First-principles data

Q: What does r2SCAN give for Ca substituting for Sr in SrGa2 (space group P6/mmm) (1 in 8)?
A: The electronic density of states near the Fermi level (within about 0.4 eV) is 0.374 states/eV per atom.

Task: estimate the RPBE result for PtSTe (space group P-3m1).
Answer: electronic density of states near the Fermi level (within about 0.4 eV) 0.430 states/eV per atom

Q: What does WC give for Hf2Zr2C3 (space group No. 160)?
A: The electronic density of states near the Fermi level (within about 0.4 eV) is 0.369 states/eV per atom.

Task: estimate the PBE result for a Pb_Bi center in Cu3Sn2Bi (space group No. 164) (1 of 6 replaced).
Answer: electronic density of states near the Fermi level (within about 0.4 eV) 0.401 states/eV per atom

Q: What does PBE give for a v_C^0 center in ZrTaC2 (space group No. 166) (28-atom host supercell)?
A: The electronic density of states near the Fermi level (within about 0.4 eV) is 0.259 states/eV per atom.

Q: What does SCAN give for a neutral In vacancy in YAg4In (space group F-43m) (24-atom cell) (remark: doubtful)?
A: The electronic density of states near the Fermi level (within about 0.4 eV) is 0.353 states/eV per atom.

Task: estimate the PBE result for Cl substituting for S (4-fold site) in LaMo6S8 (space group R-3) (1 in 16) (remark: doubtful).
Answer: electronic density of states near the Fermi level (within about 0.4 eV) 0.185 states/eV per atom

Q: What does AM05 give for Ti substituting for Mo (site 2 of 2) in VMoN2 (space group P-3m1) (1 in 8)?
A: The electronic density of states near the Fermi level (within about 0.4 eV) is 0.442 states/eV per atom.

Task: estimate the PBE result for a neutral Au vacancy in PtAu (space group P4/mmm) (32-atom cell) (remark: doubtful).
Answer: electronic density of states near the Fermi level (within about 0.4 eV) 0.854 states/eV per atom

Q: What does r²SCAN+rVV10 give for B substituting for C (site 1 of 2) in Si2CGe (space group P3m1) (1 in 8)?
A: The electronic density of states near the Fermi level (within about 0.4 eV) is 0.101 states/eV per atom.

Task: estimate the SCAN result for Hf2CSi (space group No. 44).
Answer: electronic density of states near the Fermi level (within about 0.4 eV) 0.624 states/eV per atom

Q: What does PBEsol give for a Cl_S center in shandite-type Ni3Tl2S2 (dopant: Cl, 25%) (remark: doubtful: the average over energy may be far from the value at the Fermi level itself, and can even change the other way)?
A: The electronic density of states near the Fermi level (within about 0.4 eV) is 0.592 states/eV per atom.

Q: What does PBEsol give for a B_N center in Zr2CN (space group No. 123) (1 of 8 replaced)?
A: The electronic density of states near the Fermi level (within about 0.4 eV) is 0.222 states/eV per atom.

Task: estimate the PBE+D3(BJ) result for a neutral Se vacancy in NbWS3Se (space group P3m1) (24-atom cell).
Answer: electronic density of states near the Fermi level (within about 0.4 eV) 0.271 states/eV per atom

Task: estimate the PBEsol result for VPd3Ni2Si3 (space group No. 38).
Answer: electronic density of states near the Fermi level (within about 0.4 eV) 0.694 states/eV per atom, spin polarisation near the Fermi level -4.58 % and largest local magnetic moment (spin contribution) 0.844 μ_B

Task: estimate the PBE result for Pb substituting for Nb (site 2 of 4) in Nb2WMo (space group Pmm2) (25% Pb).
Answer: electronic density of states near the Fermi level (within about 0.4 eV) 0.660 states/eV per atom

Q: What does PBEsol give for Pt2Bi3 (space group P63/mmc)?
A: The electronic density of states near the Fermi level (within about 0.4 eV) is 0.496 states/eV per atom.

Task: estimate the r2SCAN result for TiCrV2O8 (space group No. 12) (remark: doubtful).
Answer: electronic density of states near the Fermi level (within about 0.4 eV) 0.282 states/eV per atom and spin polarisation near the Fermi level 80.84 %

Task: estimate the PBE result for a C_i^0 center in Nb5C2N3 (space group No. 8) (30-atom host supercell).
Answer: electronic density of states near the Fermi level (within about 0.4 eV) 0.292 states/eV per atom

Q: What does PBEsol give for a Mg_In center in CaIn2Si2 (space group No. 99) (dopant: Mg, 25%) (remark: doubtful)?
A: The electronic density of states near the Fermi level (within about 0.4 eV) is 0.283 states/eV per atom.

Q: What does BLYP give for La2MgIn9 (space group No. 164)?
A: The electronic density of states near the Fermi level (within about 0.4 eV) is 0.520 states/eV per atom.

Q: What does PBEsol give for a v_Ni^0 center in Ti2MoNi (space group No. 225) (32-atom host supercell)?
A: The electronic density of states near the Fermi level (within about 0.4 eV) is 0.691 states/eV per atom.

Task: estimate the PBEsol result for a Sb_Ge center in ordered Ge0.25Si0.75 (space group No. 148) (1 of 8 replaced).
Answer: electronic density of states near the Fermi level (within about 0.4 eV) 0.200 states/eV per atom

Task: estimate the LDA result for La2CuAl7 (space group No. 99).
Answer: electronic density of states near the Fermi level (within about 0.4 eV) 0.403 states/eV per atom